Formula  Symmetry  Case  Theory  Result
Re3Ir  Pm-3m  +1% biaxial strain in the (001) plane  hybrid DFT (HSE06)  mean density of states in a window of roughly ±0.2 eV centred on E$_{F}$ 0.506 states/eV per atom; avg. Fermi velocity v$_{F}$ 7.668 10⁵ m/s; E$_{strain}$ 3.800 meV/atom; ⟨σ$_{∥}$⟩ (tension positive) 5.079 GPa
Cd$_{3}$SnSe$_{3}$Te  Amm2, No. 38  -  DFT (PBEsol)  incompressibility 63 GPa